DFT results

4H-SiC, O–O defect pair (O_C–O_i), 4H polytype, charge +1, spin 1/2, on the hexagonal site of C, about Cs symmetry, nucleus: C with 4 Si at 1.87 to 1.89 Å, 1.89 Å from the atom with the most spin by PBEsol on HSE06 geometries (remark: this charge is never the stable one) -> isotropic ¹³C hyperfine coupling a 27.0 MHz, axial ¹³C hyperfine coupling b (A∥ = a + 2b) 5.26 MHz, net spin on the atom (in its Voronoi cell) 0.066 electrons
C (Fd-3m), interstitial N, charge 0, spin 1/2, about C2v symmetry, nucleus: C with 4 C at 1.56 to 1.60 Å, 2.54 Å from the atom with the most spin, mean of 2 alike by PBEsol on HSE06 geometries -> isotropic ¹³C hyperfine coupling a 10.3 MHz, axial ¹³C hyperfine coupling b (A∥ = a + 2b) 0.99 MHz, net spin on the atom (in its Voronoi cell) 0.010 electrons